Simulation summary

Within DFT-r2SCAN, PdHf2O5 in P21/c is found to have an E_form of -2.9 eV atom⁻¹. Within DFT-r2SCAN, NiPd2Cu in P4/mmm is found to have an E_form of 0.0 eV atom⁻¹. YCo3Ag3 in P21/m was studied in DFT-r2SCAN, where its E_form equals -0.1 eV atom⁻¹. Within DFT-r2SCAN, La2CuSiN4 in P4mm is found to have an E_form of -0.9 eV atom⁻¹. CrGa4Ge in C2/m was studied in DFT-r2SCAN, where its E_form equals 0.0 eV atom⁻¹. Within r2SCAN+rVV10, As2TeS2 in P21/c is found to have an E_form of -0.1 eV atom⁻¹. Within DFT-r2SCAN, HfTi2N4 in Pnma is found to have an E_form of -1.7 eV atom⁻¹. Bi2InTe3 in P3m1 was studied in r2SCAN+rVV10, where its E_form equals -0.3 eV atom⁻¹. Co2Ga3 in I4/mmm was studied in DFT-r2SCAN, where its E_form equals -0.1 eV atom⁻¹. Within r2SCAN+U, NiZrO3 in Cmcm is found to have an E_form of -2.7 eV atom⁻¹. Sr2Ga2TiTa2O10 in Imm2 was studied in DFT-r2SCAN, where its E_form equals -2.8 eV atom⁻¹. TcAu2Tl5 in P4/nmm was studied in DFT-r2SCAN, where its E_form equals 0.2 eV atom⁻¹. Within r2SCAN+rVV10, HfMoO5 in Pbcn is found to have an E_form of -2.8 eV atom⁻¹. SrMo2Tc2O8 in P1 (no spin) was studied in DFT-r2SCAN, where its E_form equals -2.1 eV atom⁻¹. Sc2NiCu in P4/mmm was studied in DFT-r2SCAN, where its E_form equals -0.4 eV atom⁻¹. SiN2O7 in P-1 was studied in r2SCAN+rVV10, where its E_form equals -1.0 eV atom⁻¹.